Computed values

Task: estimate the rev-vdW-DF2 result for the NH3* → NH2* + H* step on ruthenium(10-15) carrying 2.4 preadsorbed N,N'-dimethylacetamidinate (Me-amd) ligands per nm² (1.69 nm² cell, Me-amd: N,N'-dimethylacetamidinate) (remark: this method missed its lab check on clean surfaces' barriers; any barrier to entering the layer is left out).
Answer: transition-state energy relative to the gas-phase reactant 0.19 eV

Q: What does rev-vdW-DF2 give for the conversion of adsorbed 1,3-cyclohexadiene into cyclo[CH2CHCHCHCHCH]* and H* on Mo(110) precovered with 1.7 C6H6/nm² (1.75 nm² cell, chd: 1,3-cyclohexadiene) (remark: this method missed its lab check on clean surfaces' barriers; any barrier to entering the layer is left out)?
A: The transition-state energy relative to the gas-phase reactant is -2.26 eV.

Q: What does optB88-vdW//rev-vdW-DF2 give for IrCl3* → IrCl2* + Cl* on Ir(111) precovered with 7.8 Si/nm² (slab cell with a surface area of 1.03 nm²) (remark: the same calculation in rev-vdW-DF2 missed its lab check on clean surfaces' barriers; the surface itself rearranges)?
A: The transition-state energy relative to the gas-phase reactant is -4.87 eV.